Computed values

* monoclinic ZrO2 (P21/c), vacancy of O next to a vacancy of Zr: r²SCAN (remark: the host may rearrange around v_O–v_Zr(+1); the host may rearrange around v_Zr(-1); v_Zr can rearrange into a lower defect) binding energy for Va_O²⁺ + Va_Zr⁻ -> (Va_O-Va_Zr)⁺ (isolated defects minus complex) 1.78 eV
* Ga2GeSe (I-42d), B on Ge's site: r2SCAN with HSE06 band edges charge-state transition level (0/-) referenced to the VBM 0.03 eV, charge-state transition level (0/-) under the CBM 1.17 eV
* La₂GeS (No. 141), (100)-oriented surface, top layer La₂GeS, then La₂GeS: r2SCAN+rVV10 electron work function 3.27 eV
* V₆O₁₃ (No. 12), (001)-oriented surface, top layer 2 O, then O: r²SCAN surface energy per unit area 0.40 J/m2
* Ba₂AsSe₃Br (No. 62), antisite Br on the Se sublattice (BrSe), 8d site (0.21, 0.0, 0.42): r2SCAN+rVV10 with HSE06 band edges ZPL energy for hole capture by the -1 charge state 1.45 eV, lattice relaxation energy for hole capture by the -1 charge state 0.45 eV, average phonon energy ⟨ħω⟩ for hole trapping at a defect of charge -1 19 meV, Huang–Rhys factor (lower bound) for hole capture in the -1 charge state 23.7, classical activation barrier to radiationless hole capture at a centre of charge -1 0.55 eV, emission maximum assuming radiative hole capture by a center of charge -1 1.00 eV
* Sr2TbAlSe5 (Cmc21), interstitial H: HSE (remark: 4f levels left out) charge-state transition level (+/-) referenced to the VBM 1.70 eV, charge-state transition level (+/-) under the CBM 0.76 eV
* GdTi6Sn4 (R-3m), (10-11) surface, ending in half a plane of Gd over TiSn: r²SCAN electron work function 3.58 eV
* Ti₂Cu₃ (No. 139), (103)-oriented surface, top layer Ti, then Cu and Cu: r²SCAN electron work function 3.94 eV
* Sc₅Ge₃ (No. 193), (101̄0)-oriented surface, top layer ScGe, then Sc: r²SCAN electron work function 3.26 eV
* CdZnTe₂ (No. 122), vacant Zn site (VZn): r2SCAN+rVV10 with HSE06 band edges number of unpaired electrons in the 0 charge state 0.00, number of unpaired electrons in the -1 charge state 1, number of unpaired electrons in the -2 charge state 0.00
* zincblende GaAs (No. 216), Zn–As defect pair (ZnGa–AsGa): HSE net magnetic moment of the defect with charge +1 0 Bohr magnetons, net magnetic moment of the defect with charge 0 1 Bohr magnetons, net magnetic moment of the defect with charge -1 0 Bohr magnetons
* SrSi₇P₁₀ (No. 1), small hole polaron: r²SCAN polaron binding energy 0.04 eV, Et − Ev 0.36 eV, distortion energy E_dist 0.32 eV
* 3C-SiC (F-43m), interstitial Ru: r2SCAN with HSE06 band edges (remark: further charges may be stable) number of unpaired electrons in the +2 charge state 0.00, number of unpaired electrons in the +1 charge state 1
* Y₂As₄O₉ (No. 2), (010)-oriented surface, top layer O, then Y, from the bulk band edges: HSE EA 2.10 eV
* trirutile MgTa₂O₆, N on the O site (NO), crystallographic site 4f, (x, y, z) = (0.31, 0.31, 0): r2SCAN with HSE06 band edges (remark: further charges may be stable) photoluminescence linewidth at room temperature for recombination of a conduction-band electron with the defect in charge state 0 0.77 eV
* Ho2Ni2Pb (Cmmm), (010) surface, ending in Ho over Ni and, on the other side, ending in Pb over Ho: r²SCAN average surface energy 1.12 J/m2, half the trace of the mean surface stress tensor (tensile positive) 1.5 N/m